First-principles data

[PBEsol] Ti2Te3S, sheet, -1.5% biaxial strain in its plane: mean distance to the nearest neighbour = 2.564 Å, height between the outermost atoms = 3.841 Å, shortest distance from S to its first shell of neighbours = 2.361 Å, longest distance from S to its first shell of neighbours = 2.369 Å